Relaxed structures from a DFT study of Co on Ga's site at the threading mixed (a+c) dislocation in GaN (P63mc)

They can include metastable forms and reference structures, such as a clean host or a free molecule. Learned potentials proposed many of the starting structures, and made any amorphous part.

The defect in the dipole's cell (CoGa335N336, net moment 2 μB), relaxed in r2SCAN:
672
Lattice="19.2073 -19.3712 2.4399 18.9034 19.3712 -3.2153 0 0 10.3674" pbc="T T T"
N 21.71 9.215 -1.772
N 16.959 11.992 -1.848
N 23.338 11.996 -1.789
N 15.505 14.837 -1.77
N 20.172 11.984 -1.747
N 18.736 14.767 -1.639
N 21.925 14.762 -1.627
Ga 28.04 7.451 -1.511
Ga 13.682 10.16 -1.543
Ga 15.297 7.288 -1.377
Ga 26.45 10.164 -1.373
N 20.632 17.535 -1.417
N 17.456 17.569 -1.417
Ga 16.896 10.115 -1.264
Ga 15.349 12.942 -1.289
Ga 24.912 7.426 -1.203
Ga 23.3 10.159 -1.177
Ga 24.939 12.916 -1.183
Ga 26.618 4.719 -1.132
Ga 18.548 7.348 -1.137
Ga 21.757 7.387 -1.084
Ga 20.116 10.131 -1.141
Ga 18.578 12.897 -1.112
Ga 21.777 12.906 -1.081
Ga 17.169 15.696 -0.969
Ga 20.336 4.611 -0.914
Ga 23.51 4.647 -0.942
Ga 20.365 15.671 -0.923
Ga 28.589 2.095 -0.803
Ga 25.459 1.914 -0.705
Ga 19.087 18.451 -0.696
Ga 35.338 0.979 -0.614
Ga 32.203 1.274 -0.612
Ga 19.142 1.821 -0.627
Ga 22.302 1.864 -0.64
Ga 30.317 -0.498 -0.5
Ga 27.353 -0.802 -0.359
N 32.568 4.786 -0.375
Ga 24.22 -0.89 -0.34
N 7.08 4.642 -0.278
Ga 12.85 0.537 -0.126
Ga 34.17 3.79 -0.112
N 10.354 4.576 -0.11
N 8.863 7.398 -0.063
Ga 9.882 0.841 0.033
Ga 6.732 0.912 0.043
N 31.391 -4.359 0.127
Ga 29.464 -3.499 0.119
Ga 3.568 0.919 0.058
N 10.527 10.211 0.099
N 12.12 7.324 0.224
Ga 16.792 -3.8 0.313
Ga 5.444 3.696 0.267
Ga 8.654 3.664 0.334
N 29.552 4.802 0.263
N 13.719 4.407 0.407
N 27.979 7.473 0.429
N 13.726 10.176 0.432
Ga 7.211 6.471 0.454
Ga 11.927 3.575 0.56
Ga 10.428 6.414 0.642
N 15.33 7.281 0.597
N 26.404 10.185 0.572
Ga 31.299 -6.3 0.722
N 12.202 -4.771 0.723
Ga 31.188 4.086 0.712
N 24.89 7.42 0.743
N 16.918 10.121 0.702
N 15.379 12.966 0.68
Ga 15.398 -6.587 0.83
N 26.592 4.693 0.81
N 18.566 7.33 0.826
N 20.115 10.135 0.816
N 23.277 10.168 0.773
N 18.574 12.916 0.848
N 24.894 12.947 0.766
N 10.642 -7.435 0.882
N 17.129 4.503 0.928
Ga 29.605 6.608 0.881
N 21.759 7.375 0.87
Ga 12.082 9.204 0.872
N 21.75 12.929 0.872
N 33.492 -1.644 1.03
N 20.363 4.58 1.046
N 23.522 4.623 1.009
Ga 13.673 6.287 1.022
N 17.14 15.724 0.993
N 20.326 15.703 1.033
N 28.647 2.013 1.148
Ga 28.017 9.276 1.058
Ga 13.704 12.043 1.096
N 7.549 -7.386 1.235
Ga 13.845 -4.063 1.183
Ga 15.279 9.17 1.199
Ga 12.275 -6.583 1.332
N 9.224 -4.665 1.266
Ga 33.166 -3.524 1.276
N 35.36 1.03 1.346
N 32.239 1.345 1.328
N 19.17 1.778 1.332
N 22.334 1.832 1.318
N 25.496 1.876 1.254
Ga 26.501 6.535 1.311
Ga 24.878 9.251 1.341
N 19.043 18.492 1.258
N 30.302 -0.52 1.424
N 16.012 1.634 1.352
Ga 28.192 3.84 1.401
Ga 16.953 6.397 1.407
Ga 18.511 9.197 1.412
Ga 16.938 11.977 1.369
Ga 23.34 11.993 1.444
Ga 15.467 14.794 1.445
Ga 10.691 -9.238 1.497
N 6.16 -4.607 1.498
Ga 20.19 6.449 1.549
Ga 23.371 6.48 1.517
Ga 21.717 9.225 1.458
Ga 20.159 11.975 1.479
N 11.201 -1.985 1.563
N 24.245 -0.926 1.614
N 27.374 -0.849 1.588
Ga 15.606 3.507 1.588
Ga 18.71 14.742 1.585
Ga 21.905 14.746 1.603
N 8.058 -1.849 1.685
N 14.764 -1.367 1.703
N 17.905 -1.06 1.718
N 21.083 -0.967 1.653
Ga 18.812 3.65 1.743
Ga 25.136 3.734 1.675
Ga 9.163 -6.503 1.778
Ga 10.83 -3.823 1.848
N 4.896 -1.832 1.766
Ga 35.149 -0.851 1.771
N 12.833 0.568 1.804
Ga 21.998 3.696 1.764
N 34.143 3.87 1.822
Ga 17.433 17.534 1.808
Ga 20.603 17.512 1.81
N 23.032 -3.713 1.929
Ga 32.114 -0.575 1.896
N 19.874 -3.752 2.013
N 26.24 -3.674 1.95
N 3.594 0.942 2.014
N 6.757 0.939 1.998
N 9.897 0.882 1.984
Ga 23.971 0.949 2.033
Ga 27.156 1.036 1.972
Ga 30.358 1.481 2.02
N 23.07 -14.724 2.127
Ga 7.766 -3.708 2.135
N 29.511 -3.553 2.077
Ga 17.672 0.827 2.101
Ga 20.808 0.908 2.071
Ga 33.85 2.018 2.136
N 19.901 -14.72 2.196
N 21.624 -6.488 2.18
N 24.819 -6.461 2.154
Ga 14.655 0.575 2.249
N 5.47 3.72 2.225
N 21.631 -11.98 2.27
N 24.829 -11.968 2.251
N 23.27 -9.225 2.255
N 26.489 -9.197 2.313
N 28.063 -6.403 2.299
N 16.771 -3.883 2.25
Ga 4.632 -3.692 2.26
Ga 29.054 -1.665 2.31
N 8.685 3.699 2.296
N 16.784 -14.654 2.389
N 18.475 -11.967 2.433
N 20.094 -9.247 2.356
N 18.474 -6.539 2.368
Ga 19.557 -1.886 2.432
Ga 22.719 -1.841 2.368
Ga 25.883 -1.792 2.351
Ga 12.88 -1.402 2.405
Ga 9.706 -1.004 2.386
N 7.233 6.489 2.414
Ga 19.608 -18.451 2.537
Ga 16.393 -2.037 2.529
Ga 3.348 -0.924 2.498
Ga 6.521 -0.931 2.455
N 11.96 3.596 2.518
N 31.065 3.763 2.527
N 16.937 -9.255 2.618
Ga 24.67 -4.584 2.644
N 10.464 6.431 2.609
Ga 21.476 -15.684 2.73
N 31.356 -6.292 2.706
Ga 21.493 -4.623 2.678
Ga 27.938 -4.495 2.735
Ga 11.564 1.699 2.715
Ga 2.046 1.847 2.742
Ga 8.385 1.818 2.728
Ga 5.213 1.851 2.716
Ga 18.338 -15.674 2.845
N 15.335 -11.934 2.753
Ga 23.24 -7.37 2.833
N 15.339 -6.559 2.769
N 29.544 6.543 2.819
N 12.117 9.197 2.845
Ga 20.063 -12.918 2.943
Ga 23.224 -12.907 2.853
Ga 21.698 -10.153 2.935
Ga 24.876 -10.123 2.906
Ga 20.09 -7.41 2.945
Ga 26.446 -7.323 2.884
Ga 18.389 -4.684 2.853
Ga 7.1 4.615 2.944
Ga 32.671 4.687 2.873
Ga 28.086 -10.11 3.034
N 13.786 -9.238 3.01
N 13.726 -3.779 3.001
N 13.735 6.297 3
N 27.968 9.246 2.999
Ga 18.553 -10.161 3.117
Ga 29.681 -7.268 3.134
Ga 10.359 4.532 3.103
N 13.715 12.064 3.068
Ga 16.939 -12.882 3.18
N 12.203 -11.892 3.199
Ga 16.968 -7.439 3.232
N 33.146 -3.531 3.231
Ga 8.851 7.381 3.154
N 15.309 9.17 3.17
N 12.213 -6.526 3.272
Ga 15.317 -4.721 3.326
N 28.096 3.745 3.34
N 26.446 6.49 3.254
N 24.85 9.234 3.287
Ga 10.489 10.197 3.312
N 16.953 11.996 3.336
Ga 15.413 -10.141 3.447
N 10.635 -9.205 3.438
Ga 31.447 -4.469 3.419
N 16.979 6.378 3.373
Ga 12.079 7.299 3.434
N 18.524 9.195 3.373
N 21.71 9.215 3.412
N 20.169 11.985 3.437
N 23.336 11.996 3.395
N 15.454 14.848 3.422
N 15.539 3.519 3.525
Ga 29.697 4.748 3.508
N 20.179 6.426 3.507
N 23.337 6.448 3.468
N 18.722 14.769 3.547
Ga 13.83 -12.799 3.596
N 25.069 3.68 3.621
Ga 13.759 4.418 3.644
Ga 13.678 10.16 3.646
N 21.92 14.763 3.558
Ga 13.839 -7.444 3.668
N 9.103 -6.462 3.722
N 35.107 -0.818 3.724
N 18.768 3.619 3.701
N 21.947 3.654 3.718
Ga 28.04 7.451 3.673
N 10.734 -3.739 3.783
N 32.09 -0.573 3.832
Ga 15.296 7.288 3.808
Ga 26.449 10.164 3.811
N 20.628 17.535 3.766
N 17.449 17.568 3.766
Ga 12.265 -10.105 3.868
N 27.088 0.975 3.932
Ga 16.894 10.117 3.92
Ga 15.337 12.945 3.894
Ga 12.349 -4.727 3.969
N 20.753 0.859 4.024
N 23.907 0.895 3.988
N 30.291 1.355 3.958
Ga 18.548 7.349 4.047
Ga 24.912 7.426 3.981
Ga 20.115 10.133 4.042
Ga 23.299 10.159 4.007
Ga 24.938 12.916 4.001
Ga 10.707 -7.415 4.126
N 7.699 -3.659 4.081
N 17.622 0.787 4.05
N 33.842 2.093 4.084
Ga 17.084 4.553 4.141
Ga 26.618 4.718 4.052
Ga 21.757 7.388 4.099
Ga 18.574 12.898 4.073
Ga 21.775 12.907 4.103
N 4.579 -3.652 4.211
N 14.617 0.548 4.182
Ga 23.51 4.647 4.241
Ga 17.145 15.697 4.21
N 22.664 -1.893 4.322
N 25.83 -1.849 4.305
N 28.977 -1.765 4.265
Ga 33.467 -1.734 4.258
N 12.825 -1.327 4.341
N 9.646 -0.952 4.346
Ga 20.336 4.612 4.269
Ga 20.358 15.671 4.26
N 19.504 -1.94 4.386
N 6.462 -0.884 4.411
Ga 28.591 2.09 4.382
N 19.631 -18.422 4.493
Ga 7.575 -7.385 4.476
Ga 9.254 -4.69 4.51
N 16.389 -2.115 4.48
N 3.296 -0.883 4.452
Ga 22.302 1.864 4.544
Ga 25.459 1.912 4.478
Ga 19.082 18.45 4.488
N 21.439 -4.665 4.63
N 24.635 -4.622 4.602
Ga 35.336 0.975 4.57
Ga 32.202 1.263 4.574
Ga 15.988 1.71 4.574
Ga 19.142 1.821 4.557
N 21.494 -15.661 4.683
Ga 6.153 -4.622 4.734
N 27.911 -4.552 4.704
Ga 30.31 -0.515 4.682
N 11.5 1.782 4.673
N 1.996 1.887 4.695
N 5.168 1.89 4.671
N 8.345 1.865 4.684
N 18.343 -15.642 4.794
N 23.233 -12.891 4.808
N 23.217 -7.388 4.788
N 26.447 -7.343 4.848
N 18.311 -4.741 4.797
Ga 11.149 -2.072 4.796
Ga 24.219 -0.891 4.844
Ga 27.358 -0.811 4.818
N 32.567 4.786 4.809
N 20.056 -12.902 4.893
N 21.683 -10.151 4.886
N 24.881 -10.122 4.864
N 20.044 -7.43 4.893
Ga 8.026 -1.883 4.912
Ga 14.735 -1.285 4.94
Ga 17.884 -0.998 4.94
Ga 21.059 -0.928 4.879
N 7.079 4.641 4.906
N 28.11 -10.112 4.999
Ga 4.867 -1.854 4.994
N 16.91 -12.86 5.122
N 18.517 -10.161 5.062
N 29.72 -7.286 5.107
Ga 12.85 0.537 5.058
Ga 34.168 3.787 5.071
N 10.354 4.575 5.074
N 8.861 7.395 5.121
N 16.9 -7.47 5.175
Ga 19.86 -3.712 5.245
Ga 23.007 -3.679 5.155
Ga 26.208 -3.636 5.17
Ga 9.882 0.84 5.216
Ga 3.568 0.919 5.242
Ga 6.732 0.912 5.227
Ga 18.096 -17.504 5.255
N 15.2 -4.812 5.263
N 31.314 -4.399 5.344
N 10.521 10.204 5.283
Ga 19.954 -14.755 5.431
Ga 23.106 -14.751 5.356
N 15.357 -10.158 5.388
Ga 21.623 -6.462 5.412
Ga 24.8 -6.432 5.381
Ga 29.453 -3.54 5.386
N 29.551 4.803 5.446
N 12.119 7.322 5.408
N 13.763 -12.841 5.536
Ga 21.661 -11.99 5.503
Ga 24.839 -11.976 5.477
Ga 23.276 -9.215 5.485
Ga 26.474 -9.19 5.535
Ga 28.023 -6.375 5.518
Ga 16.792 -3.8 5.497
Ga 5.444 3.696 5.45
Ga 8.654 3.664 5.517
Ga 16.858 -14.705 5.631
Ga 20.12 -9.238 5.593
N 13.764 -7.478 5.609
Ga 18.495 -6.51 5.609
N 13.719 4.406 5.591
Ga 7.21 6.469 5.638
N 27.978 7.474 5.613
N 13.728 10.169 5.616
Ga 18.527 -11.986 5.672
Ga 11.927 3.574 5.744
N 12.202 -10.134 5.807
Ga 10.428 6.413 5.826
N 15.331 7.279 5.78
N 26.404 10.186 5.755
Ga 16.985 -9.266 5.859
N 12.201 -4.771 5.907
Ga 31.187 4.087 5.896
N 24.889 7.421 5.926
N 16.918 10.121 5.886
N 24.893 12.947 5.95
N 15.376 12.967 5.861
Ga 15.401 -11.971 5.995
Ga 15.397 -6.587 6.014
Ga 31.267 -6.297 5.957
N 26.591 4.694 5.993
N 18.566 7.33 6.01
N 20.115 10.135 5.999
N 23.277 10.168 5.957
N 18.573 12.916 6.032
N 10.641 -7.435 6.065
N 17.129 4.502 6.112
Ga 29.605 6.609 6.065
N 21.759 7.376 6.053
Ga 12.081 9.205 6.054
N 21.749 12.929 6.056
N 33.466 -1.689 6.228
N 20.362 4.581 6.229
N 23.521 4.624 6.192
Ga 13.673 6.287 6.205
Ga 28.017 9.277 6.242
N 17.137 15.727 6.171
N 20.325 15.704 6.216
Ga 13.843 -9.268 6.254
N 28.644 2.016 6.331
Ga 13.687 12.051 6.265
Ga 12.271 -11.931 6.442
N 7.549 -7.386 6.419
Ga 13.845 -4.062 6.367
N 25.491 1.88 6.436
Ga 15.278 9.169 6.381
N 19.043 18.492 6.442
Ga 12.275 -6.583 6.516
N 9.224 -4.665 6.45
Ga 33.06 -3.566 6.486
N 35.353 1.021 6.528
N 32.237 1.338 6.512
N 16.012 1.635 6.535
N 19.169 1.778 6.516
N 22.332 1.833 6.501
Ga 26.5 6.536 6.494
Ga 24.878 9.251 6.524
N 30.285 -0.519 6.607
Ga 28.192 3.842 6.584
Ga 16.953 6.397 6.591
Ga 18.511 9.197 6.595
Ga 21.717 9.225 6.642
Ga 16.934 11.978 6.551
Ga 23.34 11.993 6.628
Ga 15.468 14.791 6.63
Ga 10.691 -9.238 6.681
N 6.158 -4.606 6.682
N 11.201 -1.985 6.747
Ga 20.19 6.449 6.733
Ga 23.37 6.48 6.701
Ga 20.158 11.976 6.663
N 21.08 -0.967 6.836
N 24.238 -0.924 6.798
N 27.358 -0.837 6.766
Ga 15.605 3.507 6.771
Ga 18.708 14.743 6.766
Ga 21.904 14.746 6.786
N 4.894 -1.832 6.949
N 8.057 -1.849 6.869
N 14.763 -1.367 6.886
N 17.903 -1.06 6.902
Ga 18.811 3.65 6.926
Ga 21.997 3.697 6.948
Ga 25.135 3.736 6.858
Ga 9.163 -6.503 6.962
Ga 10.829 -3.823 7.032
Ga 35.135 -0.862 6.951
N 12.833 0.568 6.987
N 34.142 3.867 7.005
Ga 17.432 17.535 6.99
Ga 20.603 17.512 6.993
N 23.023 -3.713 7.112
N 26.213 -3.674 7.129
Ga 32.099 -0.583 7.078
N 18.045 -17.458 7.209
N 19.87 -3.752 7.196
N 3.593 0.942 7.197
N 6.756 0.939 7.181
N 9.897 0.882 7.168
Ga 23.969 0.95 7.216
Ga 27.149 1.041 7.153
Ga 30.353 1.476 7.2
N 23.069 -14.725 7.311
N 24.814 -6.462 7.339
Ga 7.765 -3.708 7.319
N 29.417 -3.515 7.289
Ga 17.671 0.828 7.285
Ga 20.807 0.908 7.254
Ga 33.847 2.014 7.319
N 19.9 -14.721 7.38
N 24.828 -11.969 7.435
N 23.269 -9.227 7.439
N 21.622 -6.489 7.364
N 16.769 -3.884 7.434
Ga 4.629 -3.692 7.444
Ga 14.654 0.575 7.432
N 5.469 3.72 7.408
N 21.63 -11.981 7.454
N 20.093 -9.247 7.54
N 26.487 -9.199 7.497
N 28.056 -6.401 7.483
Ga 25.876 -1.792 7.53
Ga 29.024 -1.656 7.5
N 8.685 3.699 7.48
N 16.783 -14.655 7.573
N 18.475 -11.968 7.617
N 18.473 -6.539 7.552
Ga 19.555 -1.885 7.616
Ga 22.715 -1.841 7.552
Ga 12.879 -1.402 7.589
Ga 9.705 -1.003 7.57
Ga 6.52 -0.931 7.639
N 7.234 6.489 7.598
Ga 19.608 -18.452 7.721
Ga 16.392 -2.037 7.713
Ga 3.346 -0.924 7.681
N 11.96 3.596 7.702
N 31.066 3.765 7.71
N 16.937 -9.256 7.801
Ga 24.657 -4.585 7.826
N 10.464 6.431 7.792
Ga 21.476 -15.684 7.913
N 15.335 -11.934 7.937
N 31.344 -6.315 7.927
Ga 21.488 -4.624 7.862
Ga 27.907 -4.489 7.923
Ga 11.563 1.699 7.899
Ga 2.044 1.846 7.925
Ga 8.385 1.818 7.911
Ga 5.212 1.851 7.9
Ga 18.337 -15.676 8.029
Ga 23.223 -12.907 8.037
Ga 23.237 -7.372 8.017
N 15.339 -6.56 7.953
Ga 18.387 -4.684 8.036
N 29.544 6.543 8.003
N 12.119 9.199 8.028
Ga 20.063 -12.919 8.127
Ga 21.697 -10.153 8.119
Ga 24.875 -10.124 8.09
Ga 20.089 -7.41 8.129
Ga 26.444 -7.324 8.067
Ga 7.1 4.615 8.127
Ga 32.672 4.687 8.056
Ga 28.084 -10.112 8.217
N 13.786 -9.238 8.194
N 13.726 -3.779 8.184
N 13.735 6.297 8.184
N 27.968 9.246 8.183
N 13.732 12.06 8.245
Ga 18.552 -10.162 8.301
Ga 29.682 -7.268 8.32
Ga 10.359 4.532 8.286
Ga 8.851 7.383 8.338
Ga 16.939 -12.883 8.364
N 12.203 -11.892 8.383
Ga 16.968 -7.439 8.416
N 26.446 6.491 8.438
N 15.31 9.168 8.354
N 12.213 -6.527 8.455
Ga 15.316 -4.721 8.51
N 33.118 -3.524 8.495
N 28.095 3.748 8.523
N 24.85 9.234 8.471
Ga 10.491 10.199 8.495
Ga 15.413 -10.141 8.63
N 10.635 -9.205 8.622
Co 31.417 -4.423 8.595
N 16.979 6.377 8.557
Ga 12.079 7.299 8.617
N 18.526 9.193 8.556
N 15.539 3.519 8.708
Ga 29.698 4.748 8.691
N 20.18 6.425 8.69
N 23.337 6.448 8.652
Ga 13.83 -12.799 8.78
N 25.069 3.681 8.805
Ga 13.758 4.418 8.827
Ga 13.839 -7.444 8.852
N 9.103 -6.462 8.905
N 35.112 -0.812 8.902
N 18.768 3.619 8.884
N 21.947 3.654 8.902
N 10.734 -3.739 8.967
N 32.088 -0.557 9.011
Ga 12.265 -10.105 9.052
N 27.087 0.979 9.115
N 30.291 1.366 9.141
Ga 12.349 -4.727 9.153
N 17.622 0.787 9.234
N 20.753 0.859 9.208
N 23.907 0.896 9.172
Ga 10.707 -7.415 9.31
N 7.699 -3.659 9.265
N 33.845 2.097 9.268
Ga 17.084 4.553 9.325
N 4.579 -3.652 9.395
Ga 33.467 -1.71 9.441
N 14.617 0.548 9.365
N 22.665 -1.893 9.507
N 25.833 -1.846 9.488
N 28.977 -1.738 9.464
N 12.825 -1.327 9.525
N 9.646 -0.952 9.53
N 19.504 -1.94 9.57
N 3.296 -0.883 9.636
N 6.462 -0.884 9.594
N 19.629 -18.423 9.677
Ga 7.575 -7.385 9.66
Ga 9.254 -4.69 9.693
N 16.389 -2.115 9.664
N 21.44 -4.665 9.814
N 24.637 -4.62 9.788
Ga 15.988 1.71 9.757
N 21.494 -15.661 9.867
Ga 6.152 -4.622 9.917
N 27.913 -4.545 9.899
N 11.5 1.782 9.857
N 1.997 1.888 9.879
N 5.168 1.891 9.855
N 8.345 1.866 9.868
N 18.342 -15.645 9.978
N 23.233 -12.891 9.992
N 24.882 -10.121 10.048
N 23.219 -7.387 9.972
N 26.452 -7.34 10.032
N 18.312 -4.741 9.981
Ga 11.149 -2.072 9.98
N 20.056 -12.903 10.077
N 21.683 -10.151 10.07
N 20.044 -7.43 10.076
Ga 8.026 -1.883 10.096
Ga 14.735 -1.285 10.124
Ga 17.884 -0.998 10.124
Ga 21.059 -0.928 10.063
N 18.518 -10.161 10.246
N 28.112 -10.109 10.184
Ga 4.867 -1.854 10.178
N 16.91 -12.861 10.305
N 29.726 -7.281 10.299
Ga 23.008 -3.679 10.34
Ga 18.092 -17.508 10.438
N 16.9 -7.47 10.359
N 15.2 -4.812 10.447
Ga 19.861 -3.712 10.429
Ga 26.209 -3.631 10.357
Ga 23.106 -14.751 10.54
Ga 19.953 -14.756 10.614
N 15.358 -10.158 10.572
Ga 21.624 -6.462 10.596
Ga 24.803 -6.431 10.564
N 13.764 -12.841 10.719
Ga 21.661 -11.991 10.687
Ga 24.839 -11.976 10.661
Ga 23.277 -9.215 10.668
Ga 26.476 -9.187 10.718
Ga 28.028 -6.37 10.702
Ga 16.858 -14.707 10.814
Ga 20.12 -9.238 10.777
N 13.765 -7.478 10.792
Ga 18.496 -6.51 10.792
Ga 18.527 -11.986 10.856
N 12.202 -10.134 10.991
Ga 16.985 -9.266 11.043
Ga 15.401 -11.971 11.178
Ga 13.843 -9.268 11.437
Ga 12.272 -11.931 11.626
N 18.047 -17.456 12.391
